First-principles data

Q: What does GGA-PBEsol give for C15 Laves phase CeIr2?
A: The magnetic moment is 0.00 Bohr magnetons per atom.

Q: What does r²SCAN give for Sc6S5 (space group R-3m) (remark: the magnetic order is undecided)?
A: The magnetic moment is 0.00 Bohr magnetons per atom.

Q: What does r²SCAN give for Sc2AsSe (space group R-3m)?
A: The magnetic moment is 0.00 Bohr magnetons per atom.

Task: estimate the r²SCAN result for a (10-14) slab of NaCd4As3 (space group R-3m).
Answer: surface formation energy 0.37 J/m2